DFT results

Crystal & Space group & System & Theory & Remark & Result \\
\hline
AgNb & P4/nmm & - & DFT-r2SCAN & - & N(E) within ~0.2 eV of EF 0.743 states/eV per atom; average electron speed at the Fermi level 4.204 10⁵ m/s; VRH shear modulus G 48.47 GPa; Young's modulus E in the Hill approximation 130.2 GPa; elastic tensor component C11 178.9 GPa; elastic tensor component C12 151.0 GPa \\
LaLuCu2O5 & Cm & +3.6% uniaxial strain along [010] & DFT-PBEsol & - & N(E) within ~0.2 eV of EF 0.275 states/eV per atom; strain-induced change in total energy 7.601 meV per atom; uniaxial stress (tension positive) 5.027 GPa \\
Rh5Ge & C2/m & -1.5% biaxial strain in the (001) plane & DFT-r2SCAN & - & N(E) within ~0.2 eV of EF 1.091 states/eV per atom; strain-induced change in total energy 10.01 meV per atom; average of the two in-plane principal stresses (tension taken as positive) -7.985 GPa \\
hexagonal ditungsten trinitride & - & pressurized to 1.5 GPa & r2SCAN+D3(BJ) & - & N(E) within ~0.2 eV of EF 0.351 states/eV per atom \\
CoNi3SiGe & P3m1 & - & MS2 & - & N(E) within ~0.2 eV of EF 0.569 states/eV per atom \\
ZnIr2Sc3 & P4/mmm & lattice parameters set to Sc3Co2Zn values & DFT (LDA) & - & N(E) within ~0.2 eV of EF 0.390 states/eV per atom \\
AuPtCu7 & Imm2 & +2.4% (100) biaxial strain & DFT-PBEsol & - & N(E) within ~0.2 eV of EF 0.346 states/eV per atom; strain-induced change in total energy 10.80 meV per atom; average of the two in-plane principal stresses (tension taken as positive) 5.901 GPa \\
A15 V3Si & Pm-3n & +0.75% shear strain between [110] and [001] & DFT-r2SCAN & - & N(E) within ~0.2 eV of EF 1.435 states/eV per atom; strain-induced change in total energy 0.097 meV per atom; tangential stress 0.432 GPa \\
TaWAs2 & Imm2 & - & AM05 & - & N(E) within ~0.2 eV of EF 0.434 states/eV per atom \\
Co3Cu3Sn2 & Pm & - & DFT-r2SCAN & doubtful: the cell isn't fully relaxed & N(E) within ~0.2 eV of EF 0.564 states/eV per atom; spin polarization ratio near the Fermi energy -38.71 %; maximum atom-resolved spin moment 1.470 Bohr magnetons \\
ZrCaLi2As4 & P4mm & +1.5% (110) biaxial strain & optB88-vdW & - & N(E) within ~0.2 eV of EF 0.342 states/eV per atom; strain-induced change in total energy 3.069 meV per atom; average of the two in-plane principal stresses (tension taken as positive) 1.663 GPa \\
ReMgPb2O6 & Fm-3m & - & DFT-PBEsol & - & N(E) within ~0.2 eV of EF 0.366 states/eV per atom \\